{"formula": "non-crystalline InGaZnO4 formed by cooling at 270 kelvin per picosecond", "case": "O atom (bonded to 2 Ga and 1 Zn; 3.28 Å from the defect) at interstitial H (charge +1; as a hydroxyl; nearest metals Ga at 2.3 Å, Zn at 2.5 Å, Zn at 2.7 Å, In at 2.8 Å and In at 3.5 Å)", "xc": "HSE06 on r²SCAN geometries", "remark": "such values missed their lab check; a learned potential made the glass; includes a lasting rearrangement of the glass", "quadrupole coupling C_Q of ¹⁷O [MHz]": 6.13}